First-principles data

## cubic In$_2$O$_3$, Ge–F defect pair (Ge$_\text{In}$–F$_\text{i}$), charge +1, spin 1/2, on the In site with 6 O at a mean 2.18 Å, about C1 symmetry, nucleus: In with 6 O at 2.12 to 2.28 Å, 3.55 Å from the atom with the most spin
r2SCAN on HSE06 geometries results
remark: a lower, rearranged state exists; the isotropic part lacks core polarization
indium-115 isotropic HFC constant: -17.5 MHz
anisotropic ¹¹⁵In hyperfine interaction constant b (A∥ = a + 2b): -0.76 MHz

## ZnGaInO$_4$ [P2/m, monoclinic], vacancy on the In sublattice, Ga and Zn ordered in rows, charge -2, spin 1/2, on the In site with 6 O at a mean 2.19 Å, about Cs symmetry, nucleus: In with 6 O at 2.09 to 2.26 Å, 2.23 Å from the atom with the most spin, mean of 2 alike
DD-PBE0 on HSE06 geometries results
remark: the isotropic part lacks core polarization
indium-115 isotropic HFC constant: -74.9 MHz
anisotropic ¹¹⁵In hyperfine interaction constant b (A∥ = a + 2b): -2.09 MHz